First-principles data

* Cu2HgSiSe3S (Cm): r2SCAN ionisation energy of a hydrogen-like donor 5.6 meV, donor Bohr radius 83.0 Å, static permittivity εs in the screened Coulomb potential of a point charge 15.4
* BeGeN2 (Pmc21): r2SCAN ionisation energy of a hydrogen-like donor 54.9 meV, donor Bohr radius 14.3 Å, static permittivity εs in the screened Coulomb potential of a point charge 9.2
* Ag2ZnSiS4 (Pc): r2SCAN ionisation energy of a hydrogen-like donor 45.9 meV, donor Bohr radius 18.4 Å, static permittivity εs in the screened Coulomb potential of a point charge 8.5
* Mg2Si2As3P (C2): r2SCAN ionisation energy of a hydrogen-like donor 43.5 meV, donor Bohr radius 15.5 Å, static permittivity εs in the screened Coulomb potential of a point charge 10.7
* GeSiS4 (I-4): r2SCAN+rVV10 ionisation energy of a hydrogen-like donor 215.3 meV, donor Bohr radius 4.4 Å, static permittivity εs in the screened Coulomb potential of a point charge 7.8
* Ag2S (Cmcm): r2SCAN+rVV10 ionisation energy of a hydrogen-like donor 26.4 meV, donor Bohr radius 16.0 Å, static permittivity εs in the screened Coulomb potential of a point charge 16.6
* Cd4BeSe5 (I-4): r2SCAN ionisation energy of a hydrogen-like donor 18.7 meV, donor Bohr radius 38.5 Å, static permittivity εs in the screened Coulomb potential of a point charge 10.0
* ZnAl2Se2S2 (C2): r2SCAN ionisation energy of a hydrogen-like donor 73.9 meV, donor Bohr radius 12.3 Å, static permittivity εs in the screened Coulomb potential of a point charge 7.9
* MgHgSeS (R3m): r2SCAN+rVV10 ionisation energy of a hydrogen-like donor 10.2 meV, donor Bohr radius 57.6 Å, static permittivity εs in the screened Coulomb potential of a point charge 12.3
* In3AsP2 (Cc): r2SCAN+rVV10 ionisation energy of a hydrogen-like donor 4.2 meV, donor Bohr radius 128.4 Å, static permittivity εs in the screened Coulomb potential of a point charge 13.4
* BiCuTe2 (Pnma): r2SCAN+rVV10 ionisation energy of a hydrogen-like donor 4.6 meV, donor Bohr radius 49.9 Å, static permittivity εs in the screened Coulomb potential of a point charge 31.2
* GeSi7 (P-43m): r2SCAN ionisation energy of a hydrogen-like donor 29.2 meV, donor Bohr radius 20.5 Å, static permittivity εs in the screened Coulomb potential of a point charge 12.0
* InSnS3 (P-31m): r2SCAN+rVV10 ionisation energy of a hydrogen-like donor 18.4 meV, donor Bohr radius 31.9 Å, static permittivity εs in the screened Coulomb potential of a point charge 12.4
* stannite CuZn2InS4 (I-42m): r2SCAN ionisation energy of a hydrogen-like donor 26.1 meV, donor Bohr radius 28.8 Å, static permittivity εs in the screened Coulomb potential of a point charge 9.6
* Cu2ZnSiSe2S2 (Pmn21): r2SCAN ionisation energy of a hydrogen-like donor 30.7 meV, donor Bohr radius 24.9 Å, static permittivity εs in the screened Coulomb potential of a point charge 9.4
* NaCaIrH6 (F-43m): r2SCAN ionisation energy of a hydrogen-like donor 147.96 meV, donor Bohr radius 6.3 Å, static permittivity εs in the screened Coulomb potential of a point charge 8.2
* Mg4Sb2O9 (P-1): r2SCAN ionisation energy of a hydrogen-like donor 90.7 meV, donor Bohr radius 8.4 Å, static permittivity εs in the screened Coulomb potential of a point charge 9.4
* Mg2HgZn2Se5 (C2): r2SCAN+rVV10 ionisation energy of a hydrogen-like donor 25.2 meV, donor Bohr radius 29.5 Å, static permittivity εs in the screened Coulomb potential of a point charge 9.7
* Si3As4 (I-42m): r2SCAN+rVV10 ionisation energy of a hydrogen-like donor 29.9 meV, donor Bohr radius 16.9 Å, static permittivity εs in the screened Coulomb potential of a point charge 14.1
* Zn2GeSiP4 (I-4): r2SCAN ionisation energy of a hydrogen-like donor 57.5 meV, donor Bohr radius 10.6 Å, static permittivity εs in the screened Coulomb potential of a point charge 11.7
* Mg2CdZn2Se5 (Imm2): r2SCAN+rVV10 ionisation energy of a hydrogen-like donor 34.7 meV, donor Bohr radius 25.0 Å, static permittivity εs in the screened Coulomb potential of a point charge 8.3
* K4SnSe4 (Pnma): r2SCAN+rVV10 ionisation energy of a hydrogen-like donor 103.6 meV, donor Bohr radius 9.0 Å, static permittivity εs in the screened Coulomb potential of a point charge 8.4
* Na2In2SiS6 (Cc): r2SCAN ionisation energy of a hydrogen-like donor 118.7 meV, donor Bohr radius 8.3 Å, static permittivity εs in the screened Coulomb potential of a point charge 7.6
* Na2ZnSe2 (Ibam): r2SCAN ionisation energy of a hydrogen-like donor 32.8 meV, donor Bohr radius 21.0 Å, static permittivity εs in the screened Coulomb potential of a point charge 10.6
* Mg3ZnSe4 (Pmn21): r2SCAN+rVV10 ionisation energy of a hydrogen-like donor 57.0 meV, donor Bohr radius 17.4 Å, static permittivity εs in the screened Coulomb potential of a point charge 7.3
* AgCuCdSiSe4 (I-4): r2SCAN ionisation energy of a hydrogen-like donor 12.5 meV, donor Bohr radius 52.2 Å, static permittivity εs in the screened Coulomb potential of a point charge 11.1
* CaPbTe2 (P4/mmm): r2SCAN+rVV10 ionisation energy of a hydrogen-like donor 0.8 meV, donor Bohr radius 150.8 Å, static permittivity εs in the screened Coulomb potential of a point charge 61.5
* ScIn3O6 (Ia-3): r2SCAN ionisation energy of a hydrogen-like donor 29.3 meV, donor Bohr radius 19.4 Å, static permittivity εs in the screened Coulomb potential of a point charge 12.6
* Mg3Hg2Se5 (I-4m2): r2SCAN+rVV10 ionisation energy of a hydrogen-like donor 17.0 meV, donor Bohr radius 37.2 Å, static permittivity εs in the screened Coulomb potential of a point charge 11.4
* Pb3Bi2S6 (C2/m): r2SCAN+rVV10 ionisation energy of a hydrogen-like donor 0.9 meV, donor Bohr radius 92.2 Å, static permittivity εs in the screened Coulomb potential of a point charge 86.3
* K2Ga4O7 (C2/c): r2SCAN+rVV10 ionisation energy of a hydrogen-like donor 88.4 meV, donor Bohr radius 9.0 Å, static permittivity εs in the screened Coulomb potential of a point charge 9.8
* Mg2In2S5 (P-3m1): r2SCAN ionisation energy of a hydrogen-like donor 33.9 meV, donor Bohr radius 20.3 Å, static permittivity εs in the screened Coulomb potential of a point charge 10.5